Simulation summary

* ferroelectric o-phase (Pca21) ZrO2 (001) layer between two grounded W (110) contacts, 8 cation planes thick, bcc W strained to fit the film, abrupt single-domain model, polarization counted from cubic fluorite, with 1/2 F added for each outermost cation at its top interface, polarized away from the top interface: PBEsol on r2SCAN+rVV10 geometries (remark: the same calculation in HSE06 missed its lab check) electron injection barrier at the electrode from which the polarization points away 1.06 eV, E_C − E_F at the interface that the polarisation points towards 1.61 eV, hole SBH at the interface on the tail side of the polarization vector 2.78 eV, Schottky barrier for holes Φ_Bp (P toward the contact) 2.24 eV
* TiN(111)/t-HfO2(100)/TiN(111) capacitor (P42/nmc film, N-terminated electrodes) under short-circuit boundary conditions, 8-cation-layer film on the polar-phase lattice, indexed pseudocubically, 4-fold axis in the plane parallel to the polar phase's long axis, rock-salt TiN coherently strained to the film, sharp interfaces, monodomain: LDA on r2SCAN+rVV10 geometries (remark: the same calculation in HSE06 missed its lab check; an electrode reconstructed) Φ_Bn averaged over both interfaces 1.58 eV, hole Schottky barrier φ_p (top and bottom interface average) 2.80 eV
* shorted metal-ferroelectric-metal structure of Pca2_1 Hf0.5Zr0.5O2(001) with Ti-terminated TiN(111) as top and bottom electrodes, 8 cation planes thick, ordered alloy, at +1% biaxial strain, rock-salt TiN strained to fit the film, abrupt single-domain model, polarization counted from cubic fluorite: LDA on r2SCAN+rVV10 geometries (remark: the same calculation in HSE06 missed its lab check) electron injection barrier at the electrode from which the polarization points away 0.64 eV, E_C − E_F at the interface that the polarisation points towards 0.60 eV, hole SBH at the interface on the tail side of the polarization vector 3.36 eV, Schottky barrier for holes Φ_Bp (P toward the contact) 3.40 eV
* ferroelectric orthorhombic (Pca2_1) Hf0.5Zr0.5O2(001) sandwiched between short-circuited Si-terminated CoSi2(001) electrodes, 8 cation planes thick, ordered alloy, fluorite-type CoSi2 strained to fit the film, abrupt single-domain model, polarization counted from cubic fluorite, with 1/2 O removed and 1/2 F added for each outermost cation at its top interface, polarized away from the top interface: TASK on r2SCAN+rVV10 geometries (remark: the same calculation in HSE06 missed its lab check; the electrode is strained by up to 5.1%) electron injection barrier at the electrode from which the polarization points away 1.51 eV, E_C − E_F at the interface that the polarisation points towards 1.88 eV, hole SBH at the interface on the tail side of the polarization vector 3.82 eV, Schottky barrier for holes Φ_Bp (P toward the contact) 3.45 eV